Calculated properties

Calculations on Sc4IrAg2Zn (R-3m) with HSE06 hybrid DFT yield a density of states within about 0.2 eV of the Fermi energy of 0.543 states/eV per atom.
Calculations on ScGa2 (Cmcm, orthorhombic) with GAM (remark: doubtful: it relaxed to a cell whose proportions differ from the given one's by over 8%) yield a density of states within about 0.2 eV of the Fermi energy of 0.624 states/eV per atom.